Simulation summary

Formula, Space group, Case, Theory, Mean NN distance [Å], Thickness between the outermost atoms [Å], Average spacing between neighboring layers [Å]
Mg2SeI2, R-3m, "sheet, 3 layers", HSE06+D3, 2.816, 27.06, 10.28